Simulation summary

## clean Si0.25Ge0.75(001)-2×1, band of the rock of SiH2 bonded to C and Si (mixed with the motion of the slab's own bonds; one mode per cell) at the reacting site after the step SiH3CH3(g) → SiH2CH3* + H* (at the two atoms of one dimer (bare Si and bare Si)), 2.5 nm² cell
r2SCAN+rVV10 results
remark: not checked against measurements; the product may have lower forms
IR intensity per cell from the dynamic dipole normal to the surface: 0.6 km/mol

## interstitial O near the interface of Al2O3 on Ge(001), 1.5 Å into the Ge from interface 2, the lower (001) face of Ge against Al2O3, bonded to 2 Ge at charge 0, bonded to 1 Al + 2 Ge at charge -2
HSE06 results
remark: one site in one model; one charge is only metastable; not converged with the cell's size; this method missed its lab check; includes rebonding
configuration coordinate displacement ΔQ for the 0/-2 transition: 14.4 amu^½ Å

## clean GaAs(110) surface, F atom (bonded to 2 Ga of the surface) of reacted SF6 (split into F3S (with no bond to the surface) and 3 × F (on Ga)), coverage 0.74 per nm²
HSE06 ΔSCF on r2SCAN+rVV10 geometries results
remark: not checked against measurements; other products may be lower
F 1s binding energy minus that of F bonded to S in gaseous SF₆: -5.38 eV

## fluorite CaF₂, Nb_Ca defect, with the pure elements as reservoirs
HSE06 results
remark: a hybrid suits this metal reservoir poorly; not checked against measurements
defect formation energy at mid-gap: 3.30 eV
q minimizing the formation energy E_f(q) at EF = Eg/2 above the VBM: 1 e
formation energy E_f of the defect with charge +3 for a Fermi level at the top of the valence band: -9.59 eV
formation energy E_f of the defect with charge +2 for a Fermi level at the top of the valence band: -6.11 eV
formation energy E_f of the defect with charge +1 for a Fermi level at the top of the valence band: -1.42 eV
formation energy E_f of the defect with charge 0 for a Fermi level at the top of the valence band: 6.65 eV

## the Si-terminated fluorite CoSi2(111) / 8.2 Cl atoms per nm² / Si-terminated fluorite CoSi2(111) junction, listed from the bottom up, close-packed rows parallel, the two leads aligned
LAK + Landauer transport results
remark: the same calculation in r2SCAN missed its lab check on sharp joins of pure metals; an idealized interface; a lead's crystal is distorted beside the interface; a lower structure may exist
area-specific resistance: 116 fΩ m²
Landauer conductance per unit area: 0.008553 ×10¹⁵ S/m²

## non-crystalline Zn₂SiO₄, reaction Si-O + H2 → Si-H + H-O of one molecule with one Si-O bond, at one 1.62 Å bond picked for a low transition state, with the attacked Si bonded to 4 O, and the leaving O to 1 Si and 2 Zn at angles of 120° and 141° to the bond, at the transition state
r2SCAN+rVV10 results
remark: a learned potential made the glass; other bonds change too; reducing the cations instead may be far more favourable; the attacked bond doesn't fully break
net Bader charge of the silicon atom under attack: 3.23 e
Bader effective charge of the departing O atom: -1.50 e
partial charge (Bader) on the attacking H of the molecule: -0.41 e
atoms-in-molecules (AIM) net charge of the transferred hydrogen: 0.67 e

## amorphous In-Zn mixed oxide with a molar In-to-Zn ratio of 5:1, O atom (bonded to 4 In; 3.34 Å from the defect) at interstitial H (charge -1; as H on metal; nearest metals In at 1.8 Å, In at 2.2 Å, In at 2.8 Å, In at 3.0 Å and In at 3.3 Å)
HSE06 on r2SCAN geometries results
remark: such values missed their lab check; a learned potential made the glass; the structure isn't a minimum in HSE06; usually not the lowest form at this charge
¹⁷O quadrupole coupling constant (C_Q): 3.63 MHz

## non-crystalline Hf₂Si₂O₅N₂, reaction Si-N + HBr → Si-Br + H-N of one molecule with one Si-N bond, at one 1.78 Å bond picked for a low transition state, with the attacked Si bonded to 2 O and 2 N, and the leaving N to 1 Si and 3 Hf at angles of 98°, 112° and 136° to the bond
r2SCAN+rVV10 results
remark: a learned potential made the glass
calculated zone-centre energy gap of the cell prior to the molecule's arrival: 3.23 eV
calculated zone-center band gap of the supercell with the intact molecule next to the reaction site: 3.23 eV
calculated Eg (supercell, Γ, product state): 3.42 eV

## gaseous AlMe(OiPr), name: isopropoxo(methyl)aluminium
binary-encounter-Bethe (BEB) theory on G0W0 levels//ωB97X-D3(BJ) results
remark: not checked against measurements
electron kinetic energy at the ionisation cross-section peak (E_peak): 70 eV

## bare rutile SnO2(110), ordered monolayer of the amine C10H6F17N (R-NH2 → RNH2*, R = 1H,1H,2H,2H-perfluorodecyl), 2.33 molecules per nm², 1 per cell
optB88-vdW on rev-vdW-DF2 geometries results
remark: not checked against measurements; sensitive to the slab's thickness
per-molecule reaction energy ΔEr (from the uncoated surface and gaseous reactant, ΔEr < 0 favorable): -3.14 eV

## (0001) surface of β-Si₃N₄ bearing 6.0 NH₂ and 6.0 NH per square nanometer, band of the wag of NH2 bonded to Si (one mode per cell) at the reacting site before the step N-H* + N-Hf(NH2)3* → (N)2Hf(NH2)2* + NH3 (earlier: HfCl4 binds at N-H and loses Cl as HCl, then NH3 replaces the grafted group's Cl with NH2, releasing HCl (three times)), 1.5 nm² cell
rev-vdW-DF2 results
remark: such values missed their lab check in r2SCAN+rVV10; less sure, as it couples to atoms that were held
harmonic wavenumber: 733 1/cm

## oxidation by aqueous H₂SO₅ of the Si–Si bond in silicon modeled as a SiF₃–SiH₃ cluster, 3 further explicit waters, etchant at 1 mol/L, its parts already together, multistep oxidation
r2SCAN-D4/SMD//B3LYP-D4 results
remark: this method missed its lab check
ΔG of the reactant complex vs. separated reactants (25 °C): 25.2 kJ/mol
ΔGIM relative to the sum of the isolated reactants (adduct intermediate, T = 25 °C): 48.1 kJ/mol
Gibbs free energy change from the separate reactants to transition state 2 (Si–O bond formation, Si–Si and O–O bond rupture, H transfer) at 25 °C: 34.3 kJ/mol
Gibbs free energy of the product complex relative to the separated reactants at 25 °C: -500.6 kJ/mol